Calculated properties

When the (100) surface of RuIr4 (I4/m) (6.0 Å film) is calculated with DFT-HSE06 (remark: doubtful: it includes the strain energy of another functional's geometry), the γ_surf is 3.80 J/m².
We ran DFT (LDA) on the (010) surface of ZrTi4Ir (C2/m) (9.0 Å film) and found that its work function φ is 4.34 eV.
We ran sX-LDA on the (0001) surface of Mg3BN3 (P63/m) (6.7 Å film) and found that its theoretical Eg^dir is 2.668 eV.
We ran DFT-HSE06 on a (112̄0)-oriented surface of In₄P₃As (P3m1, #156) (8.4 Å thick layer) and found that its theoretical electronic band gap is 2.06 eV.
When a nanosheet of Zr₂TiS₃Se₃ (Cm, #8) (1L) is calculated with r²SCAN+D3(BJ), the cleavage energy is 0.35 J/m².
We ran DFT-r2SCAN on Zr₁₀Ga₃Bi₃ intermetallic (P6̄2m, #189) and found that its lattice constant a is 8.402 angstrom and its unit cell dimension c is 5.765 angstrom.
We ran DFT-r2SCAN on Hf₅Ti₃Zn₂ intermetallic (Amm2, #38) and found that its formation enthalpy is -0.06 eV per atom.
We ran DFT-r2SCAN on Se substituting for S (4-fold site) in V4AlS8 (F-43m) (1 in 16) and found that its energy of substitution is -1.20 eV.
When a (100)-oriented surface of TiAgIn intermetallic (C2/m, #12) (21.4 Å thick layer) is calculated with DFT-r2SCAN, the γ_surf is 1.23 J/m².
When molybdenum replacing ruthenium in B2 ruthenium aluminide (Pm3̄m, #221) (1-in-16 replacement) is calculated with DFT-r2SCAN, the energy of substitution is 1.19 eV.
When a neutral indium monovacancy in Rh₂InP (rhodium indium phosphide) (Pmmn, #59) (supercell of 32 atoms) is calculated with DFT-r2SCAN, the mean radial displacement of the defect's first coordination shell (positive outward) is 0.056 angstrom and the largest atomic shift in the host crystal is 0.078 angstrom.
We ran DFT-HSE06 on a neutral hafnium antisite on the molybdenum site in HfTiMoSi₆ (hafnium titanium molybdenum silicide) (P2, #3) (36-atom cell, μi = μi(pure element)) (remark: doubtful: it includes the strain energy of another functional's geometry) and found that its E_f is 0.18 eV.
We ran DFT-HSE06 on a neutral oxygen monovacancy (site 1 of 4) in LiSb₃O₈ (P2₁/c, #14) (48-atom cell, μi = μi(pure element)) (remark: doubtful: it includes the strain energy of another functional's geometry) and found that its E_f is 3.37 eV.
When a sheet of CBiO3 (R-3m) (1 layer) is calculated with TASK, the electron affinity (EA) is 1.90 eV.
We ran HISS on Cd substituting for Zn (site 1 of 3) in Sr2Ag3Zn4Sn (C222) (1 in 12) and found that its mean density of states in a window of roughly ±0.4 eV centred on EF is 0.378 states/eV per atom.
We ran DFT-r2SCAN on Rb2AsOF5 (I4mm) and found that its formation enthalpy is -2.55 eV per atom.
We ran DFT-PBEsol on a neutral chlorine monovacancy in a sheet of CaMnCl₆ (calcium manganese chloride) (supercell of 32 atoms) and found that its net spin magnetization integrated over the cell is 13 μB and its maximum atom-resolved spin moment is 3.494 μB.
When a (010)-oriented surface of ZrWMoN₂ (zirconium tungsten molybdenum nitride) (Cc, #9) (5.2 Å thick layer) is calculated with DFT-PBEsol, the work function φ is 3.43 eV.
We ran PET-OMAD-S (machine-learned potential) on a (112̄0)-oriented surface of RhAl₃ intermetallic (P6₃/mmc, #194) (10.6 Å thick layer) and found that its γ_surf is 1.28 J/m².
When Mg₂ZnHgF₄ (magnesium zinc mercury fluoride) (P2/m, #10) is calculated with DFT-PBEsol, the mean density of states in a window of roughly ±0.4 eV centred on EF is 0.118 states/eV per atom and the formation energy referenced to the R3̄m phases of MgHgF₂ and MgZnF₂ is -5.131 meV/atom.
When a nanosheet of Ge₂PtS₂Te₂ (C2/m, #12) (layer count 2) is calculated with rVV10, the hole effective mass mh* harmonically averaged over directions is 0.538 m0.
When bismuth disulfide (BiS₂) (C2/m, #12) is calculated with rev-vdW-DF2, the formation enthalpy is -0.42 eV per atom.
We ran DFT-r2SCAN on Sc₅Bi₄Te (scandium bismuth telluride) (I4/m, #87) and found that its mean density of states in a window of roughly ±0.4 eV centred on EF is 0.364 states/eV per atom.
We ran DFT-HSE06 on the (110) surface of Y4TaN5 (I4) (5.3 Å film) (remark: doubtful: it includes the strain energy of another functional's geometry) and found that its γ_surf is 1.85 J/m².